formula & symmetry & method & result \\
\hline
Cs$_2$NpO$_2$Cl$_4$ & C2/m & r²SCAN+U & total magnetic moment per atom 0.11 μB per atom \\
Ba$_2$CuWO$_6$ & I4/mmm & r2SCAN & d$_{NN}$(W–O) 1.91 Å; d$_{NN}$(Cu–O) 1.99 Å; d$_{NN}$(Ba–O) 2.79 Å \\
scheelite-type NH$_4$ReO$_4$ & - & r²SCAN+rVV10 shifted to the HSE06 gap & direct optical absorption onset E$_{onset}$ at 1 μm⁻¹ 5.82 eV; theoretical absorption onset relative to the band gap 0.09 eV; direct optical absorption onset E$_{onset}$ at 10 μm⁻¹ 5.93 eV; α at 589 nm (direct transitions only) 0.00 per μm; photovoltaic efficiency limit of a 0.5 μm film from direct optical transitions 0.0 % \\
Hf4ZrRu5 & P4/mmm & r2SCAN & density of electronic states at ε$_F$ 0.18 per eV per atom \\
AuSn$_2$Sb & R3m & r²SCAN+rVV10 & colour parameter L* 89; CIELAB a* (+ red, − green) 2; b* coordinate in CIELAB colour space 1; CIELAB chroma C* 3 \\
C$_{17}$H$_{16}$Cl$_2$FePdS$_2$ & P-1 & r²SCAN+rVV10 & ⟨q$_{Bader}$⟩(Fe) 0.84 e; ⟨q$_{Bader}$⟩(Pd) 0.53 e; ⟨q$_{Bader}$⟩(C) -0.13 e; ⟨q$_{Bader}$⟩(H) 0.09 e; ⟨q$_{Bader}$⟩(S) 0.20 e; ⟨q$_{Bader}$⟩(Cl) -0.56 e \\
NaPb$_2$ScO$_6$ & R3 & r²SCAN shifted to the HSE06 gap & theoretical absorption onset relative to the band gap 0.07 eV; direct optical absorption onset E$_{onset}$ at 10 μm⁻¹ 2.67 eV; α at 589 nm (direct transitions only) 1.3 per μm; photovoltaic efficiency limit of a 0.5 μm film from direct optical transitions 19.8 % \\
CaScNi$_2$Al$_4$ & Amm2 & r2SCAN & optical dielectric constant (real part, 633 nm) 0.13; imaginary part of the dielectric function at 633 nm 19 \\
HfZrZn17 & R3m & r2SCAN & Hf 5d orbital occupancy per atom 3.9; centroid of the occupied Hf 5d PDOS (E$_F$ = 0) -2.22 eV; Zr 4d orbital occupancy per atom 3.9; centroid of the occupied Zr 4d PDOS (E$_F$ = 0) -2.02 eV; Zn 3d orbital occupancy per atom 10; centroid of the occupied Zn 3d PDOS (E$_F$ = 0) -8.06 eV \\
Y$_2$Rh$_5$ZnGe$_2$ & P4/mbm & r2SCAN & mean atomic volume 16.5 Å³ per atom \\
CaYCuS$_3$ & Pnma & r2SCAN & CBM effective mass 0.71 m_0 \\
Sr$_2$Rh$_3$PtSb$_4$ & P-4m2 & r2SCAN & mean atomic volume 22.4 Å³ per atom \\